## Au1 Fe1 Sc2 in P4/mmm, No. 123
DFT (r2SCAN) results
Sc 3d orbital occupancy per atom: 1.9
centre of gravity of the occupied Sc 3d states with respect to the Fermi energy: -1.78 eV
Fe 3d orbital occupancy per atom: 6.9
centre of gravity of the occupied Fe 3d states with respect to the Fermi energy: -1.83 eV
Au 5d orbital occupancy per atom: 9.6
centre of gravity of the occupied Au 5d states with respect to the Fermi energy: -5.30 eV

## Ag4 Au8 Si1 in Pmm2, No. 25
DFT (r2SCAN) results
Ag 4d orbital occupancy per atom: 9.9
centre of gravity of the occupied Ag 4d states with respect to the Fermi energy: -4.53 eV
Au 5d orbital occupancy per atom: 9.7
centre of gravity of the occupied Au 5d states with respect to the Fermi energy: -4.54 eV
Si 3p orbital occupancy per atom: 2.9
centre of gravity of the occupied Si 3p states with respect to the Fermi energy: -4.03 eV

## Bi12 Fe1 O20 in I222, No. 23
r2SCAN+U results
Bi 6s orbital occupancy per atom: 1.7
VBM-referenced center of mass of the occupied Bi 6s partial DOS: -8.34 eV
Bi 6p orbital occupancy per atom: 1.4
VBM-referenced center of mass of the occupied Bi 6p partial DOS: -3.54 eV
Fe 3d orbital occupancy per atom: 5.7
VBM-referenced center of mass of the occupied Fe 3d partial DOS: -4.85 eV

## CeYbAl2O6 in Imm2
r2SCAN+U results
Ce 5d orbital occupancy per atom: 1.3
centre of gravity of the occupied Ce 5d states with respect to the Fermi energy: -4.69 eV
Ce 4f orbital occupancy per atom: 1.1
centre of gravity of the occupied Ce 4f states with respect to the Fermi energy: -0.88 eV
Yb 5d orbital occupancy per atom: 1.0
centre of gravity of the occupied Yb 5d states with respect to the Fermi energy: -4.54 eV

## ordered Cs$_{0.5}$K$_{0.5}$BiO$_2$ in C2, No. 5
DFT (r2SCAN) results
Cs 5p orbital occupancy per atom: 5.9
VBM-referenced center of mass of the occupied Cs 5p partial DOS: -7.15 eV
K 3p orbital occupancy per atom: 6.0
VBM-referenced center of mass of the occupied K 3p partial DOS: -13.02 eV
Bi 6s orbital occupancy per atom: 1.6
VBM-referenced center of mass of the occupied Bi 6s partial DOS: -8.52 eV

## C4H12CuN2O6 in C2/c
r2SCAN+rVV10 results
N 2p orbital occupancy per atom: 4.4
VBM-referenced center of mass of the occupied N 2p partial DOS: -5.95 eV
H 1s orbital occupancy per atom: 0.5
VBM-referenced center of mass of the occupied H 1s partial DOS: -6.60 eV
Cu 3d orbital occupancy per atom: 9.3
VBM-referenced center of mass of the occupied Cu 3d partial DOS: -1.82 eV

## Ba3InGaSi2 in Imm2
DFT (r2SCAN) results
Ga 4s orbital occupancy per atom: 1.2
centre of gravity of the occupied Ga 4s states with respect to the Fermi energy: -6.52 eV
Ga 4p orbital occupancy per atom: 2.6
centre of gravity of the occupied Ga 4p states with respect to the Fermi energy: -2.55 eV
Si 3p orbital occupancy per atom: 3.6
centre of gravity of the occupied Si 3p states with respect to the Fermi energy: -1.73 eV

## In9 Pd4 Sc11 in Cmmm, No. 65
DFT (r2SCAN) results
In 5p orbital occupancy per atom: 2.5
centre of gravity of the occupied In 5p states with respect to the Fermi energy: -2.57 eV

## C$_{16}$H$_{13}$BrN$_2$O$_2$ in P$\bar{1}$, No. 2
r2SCAN+rVV10 results
N 2p orbital occupancy per atom: 3.4
VBM-referenced center of mass of the occupied N 2p partial DOS: -4.37 eV
Br 4p orbital occupancy per atom: 5.0
VBM-referenced center of mass of the occupied Br 4p partial DOS: -1.82 eV

## Cu6 Se2 Te1 in C2/c, No. 15
DFT (r2SCAN) results
Se 4p orbital occupancy per atom: 4.8
VBM-referenced center of mass of the occupied Se 4p partial DOS: -4.32 eV

## VPt9Sn2 in P4/mmm
DFT (r2SCAN) results
Sn 5p orbital occupancy per atom: 2.5
centre of gravity of the occupied Sn 5p states with respect to the Fermi energy: -5.51 eV

## ganomalite (Ca$_5$Pb$_9$MnSi$_9$O$_{33}$)
r2SCAN+U results
Si 3p orbital occupancy per atom: 0.9
VBM-referenced center of mass of the occupied Si 3p partial DOS: -4.81 eV
O 2p orbital occupancy per atom: 5.1
VBM-referenced center of mass of the occupied O 2p partial DOS: -3.29 eV

## C$_7$H$_6$N$_4$ in P2$_1$/c, No. 14
r2SCAN+rVV10 results
C 2p orbital occupancy per atom: 2.8
VBM-referenced center of mass of the occupied C 2p partial DOS: -4.67 eV
H 1s orbital occupancy per atom: 0.7
VBM-referenced center of mass of the occupied H 1s partial DOS: -5.85 eV
N 2p orbital occupancy per atom: 3.2
VBM-referenced center of mass of the occupied N 2p partial DOS: -4.83 eV

## Bi1 Ge1 S4 Tl1 in P2$_1$/c, No. 14
r2SCAN+rVV10 results
Ge 4s orbital occupancy per atom: 1.2
VBM-referenced center of mass of the occupied Ge 4s partial DOS: -9.89 eV
Ge 4p orbital occupancy per atom: 2.2
S 3p orbital occupancy per atom: 4.6
VBM-referenced center of mass of the occupied S 3p partial DOS: -2.06 eV

## Al1 Cu2 Sc1 in Fm$\bar{3}$m, No. 225
DFT (r2SCAN) results
Sc 3d orbital occupancy per atom: 2.1
centre of gravity of the occupied Sc 3d states with respect to the Fermi energy: -2.19 eV
Cu 3d orbital occupancy per atom: 9.7
centre of gravity of the occupied Cu 3d states with respect to the Fermi energy: -3.41 eV
Al 3p orbital occupancy per atom: 2.9
centre of gravity of the occupied Al 3p states with respect to the Fermi energy: -2.90 eV

## Ce1 Ni5 in P6/mmm, No. 191
DFT (r2SCAN) results
Ce 5d orbital occupancy per atom: 2.8
centre of gravity of the occupied Ce 5d states with respect to the Fermi energy: -3.09 eV
Ce 4f orbital occupancy per atom: 1.1
centre of gravity of the occupied Ce 4f states with respect to the Fermi energy: -1.21 eV
Ni 3d orbital occupancy per atom: 8.8
centre of gravity of the occupied Ni 3d states with respect to the Fermi energy: -2.11 eV

## Ir12 Ta1 Ti3 in P4/mmm, No. 123
DFT (r2SCAN) results
Ti 3d orbital occupancy per atom: 2.8
centre of gravity of the occupied Ti 3d states with respect to the Fermi energy: -2.61 eV
Ta 5d orbital occupancy per atom: 3.9
centre of gravity of the occupied Ta 5d states with respect to the Fermi energy: -3.75 eV
Ir 5d orbital occupancy per atom: 7.9
centre of gravity of the occupied Ir 5d states with respect to the Fermi energy: -3.37 eV

## Hf2 Rh5 Sb1 in Pbam, No. 55
DFT (r2SCAN) results
Hf 5d orbital occupancy per atom: 2.8
centre of gravity of the occupied Hf 5d states with respect to the Fermi energy: -3.45 eV
Rh 4d orbital occupancy per atom: 8.4
centre of gravity of the occupied Rh 4d states with respect to the Fermi energy: -2.91 eV
Sb 5s orbital occupancy per atom: 1.4
centre of gravity of the occupied Sb 5s states with respect to the Fermi energy: -11.25 eV

## Sr2Pt in Fm-3m
DFT (r2SCAN) results
Pt 5d orbital occupancy per atom: 9.6
centre of gravity of the occupied Pt 5d states with respect to the Fermi energy: -2.93 eV

## Ge1 Nd1 Ti1 in P4/nmm, No. 129
DFT (r2SCAN) results
Ge 4p orbital occupancy per atom: 3.2
centre of gravity of the occupied Ge 4p states with respect to the Fermi energy: -2.16 eV

## Ce1 Se6 Sr2 Tl3 in C2/m, No. 12
r2SCAN+rVV10 results
Tl 6s orbital occupancy per atom: 1.8
centre of gravity of the occupied Tl 6s states with respect to the Fermi energy: -4.09 eV
Tl 6p orbital occupancy per atom: 1.0
Ce 5d orbital occupancy per atom: 2.2
Ce 4f orbital occupancy per atom: 1.0
centre of gravity of the occupied Ce 4f states with respect to the Fermi energy: -0.76 eV

## As2 Ga1 Li3 in Ibam, No. 72
DFT (r2SCAN) results
Ga 4s orbital occupancy per atom: 1.0
VBM-referenced center of mass of the occupied Ga 4s partial DOS: -7.02 eV
Ga 4p orbital occupancy per atom: 2.0
As 4s orbital occupancy per atom: 1.6
VBM-referenced center of mass of the occupied As 4s partial DOS: -10.13 eV
As 4p orbital occupancy per atom: 4.3

## Ag1 Au1 Sc2 in P4/mmm, No. 123
DFT (r2SCAN) results
Sc 3d orbital occupancy per atom: 1.9
centre of gravity of the occupied Sc 3d states with respect to the Fermi energy: -2.11 eV
Ag 4d orbital occupancy per atom: 9.7
centre of gravity of the occupied Ag 4d states with respect to the Fermi energy: -5.31 eV
Au 5d orbital occupancy per atom: 9.6
centre of gravity of the occupied Au 5d states with respect to the Fermi energy: -5.26 eV

## C12H8AgN3O3S in P-1
r2SCAN+rVV10 results
Ag 4d orbital occupancy per atom: 9.8
VBM-referenced center of mass of the occupied Ag 4d partial DOS: -1.82 eV
C 2p orbital occupancy per atom: 2.7
VBM-referenced center of mass of the occupied C 2p partial DOS: -5.41 eV
O 2p orbital occupancy per atom: 4.5
VBM-referenced center of mass of the occupied O 2p partial DOS: -3.57 eV

## Cr1 La4 O1 S6 in Cm, No. 8
DFT (r2SCAN) results
La 5d orbital occupancy per atom: 1.4
VBM-referenced center of mass of the occupied La 5d partial DOS: -3.77 eV
La 4f orbital occupancy per atom: 0.2
VBM-referenced center of mass of the occupied La 4f partial DOS: -2.94 eV
Cr 3d orbital occupancy per atom: 4.6
VBM-referenced center of mass of the occupied Cr 3d partial DOS: -2.21 eV

## Ca2 Mn1 P2 in Ibam, No. 72
DFT (r2SCAN) results
Mn 3d orbital occupancy per atom: 5.6
VBM-referenced center of mass of the occupied Mn 3d partial DOS: -2.61 eV
P 3p orbital occupancy per atom: 4.7
VBM-referenced center of mass of the occupied P 3p partial DOS: -2.08 eV

## Au2 La1 Y1 in P4/mmm, No. 123
DFT (r2SCAN) results
La 5d orbital occupancy per atom: 2.2
centre of gravity of the occupied La 5d states with respect to the Fermi energy: -2.17 eV
La 4f orbital occupancy per atom: 0.2
centre of gravity of the occupied La 4f states with respect to the Fermi energy: -1.77 eV
Y 4d orbital occupancy per atom: 2.1
centre of gravity of the occupied Y 4d states with respect to the Fermi energy: -2.70 eV

## SrUZrS6 in P-31c
r2SCAN+rVV10 results
U 6d orbital occupancy per atom: 2.9
U 5f orbital occupancy per atom: 2.8
VBM-referenced center of mass of the occupied U 5f partial DOS: -1.00 eV
Zr 4d orbital occupancy per atom: 2.6
S 3p orbital occupancy per atom: 4.6
VBM-referenced center of mass of the occupied S 3p partial DOS: -1.67 eV

## C$_6$H$_6$N$_4$S$_2$ in P2$_1$/c, No. 14
r2SCAN+rVV10 results
S 3p orbital occupancy per atom: 3.8
VBM-referenced center of mass of the occupied S 3p partial DOS: -4.21 eV

## Ge1 Rh3 Y2 in P6$_3$/mmc, No. 194
DFT (r2SCAN) results
Ge 4p orbital occupancy per atom: 2.7
centre of gravity of the occupied Ge 4p states with respect to the Fermi energy: -3.83 eV

## Ac2 O10 Ti3 Tl2 in I4/mmm, No. 139
r2SCAN+rVV10 results
Ac 5f orbital occupancy per atom: 0.4
VBM-referenced center of mass of the occupied Ac 5f partial DOS: -2.71 eV
Ti 3d orbital occupancy per atom: 2.0
VBM-referenced center of mass of the occupied Ti 3d partial DOS: -3.48 eV
O 2p orbital occupancy per atom: 4.8
VBM-referenced center of mass of the occupied O 2p partial DOS: -2.56 eV

## Ac1 Cr1 O6 Te1 in P312, No. 149
r2SCAN+U results
Cr 3d orbital occupancy per atom: 4.1
VBM-referenced center of mass of the occupied Cr 3d partial DOS: -1.86 eV
Ac 6d orbital occupancy per atom: 0.9
VBM-referenced center of mass of the occupied Ac 6d partial DOS: -3.64 eV
Ac 5f orbital occupancy per atom: 0.4
VBM-referenced center of mass of the occupied Ac 5f partial DOS: -2.97 eV